Simulation summary

| crystal | symmetry | theory | result |
|---|---|---|---|
| Ca2TiSnSi2O10 | P-1, No. 2 | HSE06, of the electrons alone, at long wavelengths | birefringence 0.081; refractive index 1.836 |
| Rb2ZnBr4 | Pnma | the Bethe-Salpeter equation (on r²SCAN's bands) | binding energy of the lowest singlet exciton by the Bethe-Salpeter equation 0.764 eV; height of the first bright exciton above the lowest singlet 0.000 meV; separation of the lowest singlet from the first that isn't dark 0.000 meV; total oscillator strength of the first bright exciton 1.34 per nm³; best-polarised oscillator strength of the first bright exciton 4.0 per nm³; height of the lowest singlet exciton above the lowest triplet 302.2 meV |